First-principles data

Formula; Space group; Functional; Result
MgCu₂O₄; No. 156; DFT (r2SCAN); formation enthalpy -1.24 eV atom⁻¹
Pd₃NiCaO₈; No. 166; r2SCAN+U; "band gap pressure coefficient -14.0 meV/GPa; calculated volumetric deformation potential of the energy gap 1.07 eV; calculated hydrostatic deformation potential of the lowest direct gap (dE/d ln V) 1.08 eV; volume scaling exponent of the magnetic moment -0.06; bulk modulus under hydrostatic loading 76.3 GPa"
CuPbCsF₆; No. 12; r2SCAN+U; abs(m_spin) on Cu (SOC) 0.78 μ_B
CaSr₇; No. 225; DFT (r2SCAN); cell volume per atom 55.3 A^3/atom